{"formula": "Ta2TiW8", "sg": "C2/m", "xc": "PET-MAD-S 1.6 (machine-learned potential)", "bulk modulus [GPa]": 207}